First-principles data

According to r²SCAN, a Zn atom (bonded to 4 O; 3.64 Å from the defect) at an O vacancy (charge 0; the missing O was bonded to 2 Ga and 1 Zn; nearest metals Ga at 1.4 Å, Ga at 1.6 Å, Zn at 1.7 Å, Zn at 3.3 Å and Zn at 3.4 Å) in amorphous Ga-Zn mixed oxide with a molar Ga-to-Zn ratio of 1:5 (remark: such values missed their lab check; a learned potential made the glass) has a ⁶⁷Zn quadrupole coupling C_Q (eQV_zz/h) of 21.5 MHz and an electric field gradient asymmetry parameter of 0.52.

According to HSE06 on r²SCAN geometries, a Zn atom (bonded to 3 O and 1 H; to 4 O without the defect; 1.65 Å from the defect) at an O vacancy holding one H (charge -1; as H on metal; the missing O was bonded to 3 In and 1 Zn; nearest metals Zn at 1.6 Å, In at 2.0 Å, In at 2.3 Å, In at 2.5 Å and Ga at 3.6 Å) in InGaZnO4 (amorphous) (remark: such values missed their lab check; a learned potential made the glass; metals trap two of the electrons, and in HSE06 such forms are almost never as stable as charge +1) has a ⁶⁷Zn quadrupole coupling C_Q (eQV_zz/h) of 11.5 MHz.

At the HSE06 on r²SCAN geometries level, a Zn atom (with a share of the trapped electrons; neighbours O at 1.94, 2.07 and 2.08 Å; nearest metal In at 2.78 Å; 2.22 Å from the defect) at an O vacancy holding one H (charge -1; as H on metal; the missing O was bonded to 2 In and 2 Zn; nearest metals In at 2.1 Å, Zn at 2.2 Å, Zn at 2.3 Å, In at 2.4 Å and In at 2.8 Å) in amorphous InGaZnO_x (In/Ga/Zn molar ratio 4/2/3) (remark: such values missed their lab check; a learned potential made the glass; it may ionize in a larger cell; metals trap two of the electrons, and in HSE06 such forms are almost never as stable as charge +1) shows a ⁶⁷Zn quadrupole coupling C_Q (eQV_zz/h) of 13.5 MHz and an electric field gradient asymmetry parameter of 0.80.

At the LAK on r²SCAN geometries level, a Zn atom (bonded to 4 O; to 3 O without the defect; 2.54 Å from the defect) at interstitial H (charge -1; as a hydroxyl; nearest metals Zn at 2.3 Å, In at 2.5 Å, Zn at 2.5 Å, In at 2.6 Å and Ga at 2.7 Å) in amorphous InGaZnO_x (In/Ga/Zn molar ratio 2/1/2) (remark: such values missed their lab check; a learned potential made the glass; it may ionize in a larger cell; metals trap two of the electrons, and in HSE06 such forms are almost never as stable as charge +1; includes a lasting rearrangement of the glass) shows a ⁶⁷Zn quadrupole coupling C_Q (eQV_zz/h) of 19.9 MHz.

According to r²SCAN, a Zn atom (neighbours O at 1.86, 1.86 and 2.01 Å; nearest metal In at 3.02 Å; 2.51 Å from the defect) at an O vacancy (charge +2; the missing O was bonded to 3 In and 1 Zn; nearest metals In at 2.4 Å, In at 2.4 Å, In at 2.5 Å, Zn at 2.5 Å and Zn at 3.2 Å) in amorphous InGaZnO_x (In/Ga/Zn molar ratio 4/1/1) (remark: such values missed their lab check; a learned potential made the glass) has a ⁶⁷Zn quadrupole coupling C_Q (eQV_zz/h) of 48.5 MHz and an electric field gradient asymmetry parameter of 0.71.

According to HSE06 on r²SCAN geometries, a Zn atom (bonded to 4 O; 3.43 Å from the defect) at interstitial H (charge -1; as H on metal; nearest metals In at 1.8 Å, In at 2.0 Å, In at 2.8 Å, In at 3.0 Å and In at 3.4 Å) in amorphous InGaZnO_x (In/Ga/Zn molar ratio 3/1/2) (remark: such values missed their lab check; a learned potential made the glass; usually not the lowest form at this charge; includes a lasting rearrangement of the glass) has a ⁶⁷Zn quadrupole coupling C_Q (eQV_zz/h) of 13.4 MHz.

At the HSE06 on r²SCAN geometries level, a Zn atom (bonded to 4 O; 3.32 Å from the defect) at interstitial H (charge +1; as a hydroxyl; nearest metals Zn at 2.5 Å, Zn at 2.7 Å, Zn at 2.8 Å, Ga at 2.8 Å and Ga at 3.1 Å) in amorphous Ga-Zn mixed oxide with a molar Ga-to-Zn ratio of 1:2 (remark: such values missed their lab check; a learned potential made the glass; includes a lasting rearrangement of the glass) shows a ⁶⁷Zn quadrupole coupling C_Q (eQV_zz/h) of 20.2 MHz.

At the HSE06 on r²SCAN geometries level, a Zn atom (bonded to 4 O at 1.92 to 2.05 Å) (the higher in coupling of 2 such) in amorphous In-Zn mixed oxide with a molar In-to-Zn ratio of 1:1 (sample 2, generated by quenching, no defect introduced) (remark: such values missed their lab check; a learned potential made the glass) shows a ⁶⁷Zn quadrupole coupling C_Q (eQV_zz/h) of 24.4 MHz.